Calculated properties

[r²SCAN] sulfur at the coincidence-lattice interface of molybdenum (110) with the (0001) face of β-phase Si3N4, one solute atom per 1.05 nm², matched at 15:2 surface cells, rotated by 19.5°, Si3N4 strained by 3.6% and 1.5% (remark: not checked against measurements; an idealized interface, with no sites tried inside the Si3N4): ΔE_seg for the most stable segregation site, bulk Mo substitutional reference (negative = attractive) = -2.59 eV